La3CTe (Pnma) by r2SCAN+rVV10 => mean energy of the filled tellurium 5s states measured from the Fermi level -12.07 eV, per-atom electron population of the occupied Te(5p) states 4.4, mean energy of the filled tellurium 5p states measured from the Fermi level -3.90 eV
AcBaMnS₄ (Cmcm) by DFT (r2SCAN) => mean energy of the filled actinium 5f states measured from the Fermi level -2.64 eV, per-atom electron population of the occupied S(3p) states 4.9, mean energy of the filled sulfur 3p states measured from the Fermi level -2.70 eV
Br₆Hg₃U (Pnnm) by r2SCAN+rVV10 => mean energy of the filled bromine 4p states measured from the Fermi level -2.89 eV
AsS₂SiY₄ (P2/m) by DFT (r2SCAN) => mean energy of the filled arsenic 4p states measured from the Fermi level -3.07 eV, per-atom electron population of the occupied S(3p) states 4.7, mean energy of the filled sulfur 3p states measured from the Fermi level -4.95 eV
Co₈La₃P₈Sr (P4/mmm) by DFT (r2SCAN) => mean energy of the filled phosphorus 3p states measured from the Fermi level -4.43 eV
AsPd₄Sb₂Tl (Imm2) by DFT (r2SCAN) => mean energy of the filled antimony 5s states measured from the Fermi level -9.75 eV, per-atom electron population of the occupied Sb(5p) states 3.2, mean energy of the filled antimony 5p states measured from the Fermi level -3.73 eV, per-atom electron population of the occupied As(4s) states 1.7, mean energy of the filled arsenic 4s states measured from the Fermi level -11.59 eV, per-atom electron population of the occupied As(4p) states 3.5
La₅S₂Se₅ (C2/m) by r2SCAN+rVV10 => mean energy of the filled sulfur 3p states measured from the Fermi level -3.95 eV
Ce₃CrRb₃Se₈ (R3̄m) by r2SCAN+rVV10 => mean energy of the filled chromium 3d states measured from the Fermi level -2.28 eV, per-atom electron population of the occupied Se(4p) states 4.7, mean energy of the filled selenium 4p states measured from the Fermi level -2.29 eV
As₃SeSn₄ (C2/m) by r2SCAN+rVV10 => mean energy of the filled arsenic 4p states measured from the Fermi level -3.38 eV, per-atom electron population of the occupied Se(4p) states 4.4, mean energy of the filled selenium 4p states measured from the Fermi level -3.61 eV
Y8GeP3Se4 (R-3m) by DFT (r2SCAN) => mean energy of the filled phosphorus 3p states measured from the Fermi level -3.34 eV, per-atom electron population of the occupied Se(4p) states 4.7, mean energy of the filled selenium 4p states measured from the Fermi level -4.68 eV
Ag₃Se₈Sn₃ (R3̄m) by r2SCAN+rVV10 => mean energy of the filled selenium 4p states measured from the Fermi level -2.99 eV
YSc5Sb6 (C2/m) by r2SCAN+rVV10 => mean energy of the filled antimony 5p states measured from the Fermi level -2.47 eV
La4PTe3 (I4/mmm) by r2SCAN+rVV10 => mean energy of the filled tellurium 5s states measured from the Fermi level -12.20 eV, per-atom electron population of the occupied Te(5p) states 4.4, mean energy of the filled tellurium 5p states measured from the Fermi level -3.97 eV
Ag₂GaMgS₄ (I4̄) by DFT (r2SCAN) => mean energy of the filled sulfur 3p states measured from the Fermi level -2.57 eV
Pu₃S₈ScTl₃ (R3̄m) by r2SCAN+rVV10 => mean energy of the filled plutonium 5f states measured from the Fermi level -1.31 eV, per-atom electron population of the occupied S(3p) states 4.5, mean energy of the filled sulfur 3p states measured from the Fermi level -2.95 eV
CPRu₂Tb (Cmcm) by DFT (r2SCAN) => mean energy of the filled phosphorus 3p states measured from the Fermi level -5.15 eV